Computed values

* CaHOAt in C2/m: r2SCAN+D3(BJ) enthalpy of formation -2.03 eV/atom
* Sn5SiGe2 in Cm, monoclinic: HSE06 enthalpy of formation 0.09 eV/atom
* intermetallic LaNiZn in P4/nmm, tetragonal: HSE06 (remark: doubtful: it includes the strain energy of another functional's geometry) enthalpy of formation -0.30 eV/atom
* Li4ZnAs2 (lithium zinc arsenide) in R-3m, rhombohedral: r2SCAN enthalpy of formation -0.68 eV/atom
* Pb3Zn2SeTe4 in R3m: HSE06 (remark: doubtful: it includes the strain energy of another functional's geometry) enthalpy of formation -0.38 eV/atom
* ZnHfN2 (zinc hafnium nitride) in I-42d, tetragonal: WC enthalpy of formation -1.26 eV/atom
* intermetallic ZrNbMoRu in F-43m, cubic: MACE-MPA-0 (machine-learned potential) enthalpy of formation -0.27 eV/atom
* YRhTe (yttrium rhodium telluride) in F-43m, cubic: SCAN (remark: doubtful: it includes the strain energy of another functional's geometry) enthalpy of formation -1.29 eV/atom
* intermetallic TaIrRuAl in R3m, rhombohedral: MACE-MPA-0 (machine-learned potential) enthalpy of formation -0.70 eV/atom
* Na2Cu2SSe in Amm2: r2SCAN+D3(BJ)-ATM enthalpy of formation -0.71 eV/atom
* Li2CdSiSe2Te2 in C2, monoclinic: r2SCAN enthalpy of formation -0.79 eV/atom
* Sr2CuInO3Se in P4/nmm, tetragonal: r2SCAN enthalpy of formation -2.04 eV/atom
* Au2Al2SeS3 in C2, monoclinic: r2SCAN enthalpy of formation -0.71 eV/atom
* BaLaAg2Sb2 in P-3m1: HSE06 (remark: doubtful: it includes the strain energy of another functional's geometry) enthalpy of formation -0.89 eV/atom
* SrAg2GeSi in I4mm, tetragonal: PBEsol enthalpy of formation -0.37 eV/atom
* TiSnTe4 (titanium tin telluride) in P3m1, trigonal: r2SCAN+D3(BJ) enthalpy of formation -0.45 eV/atom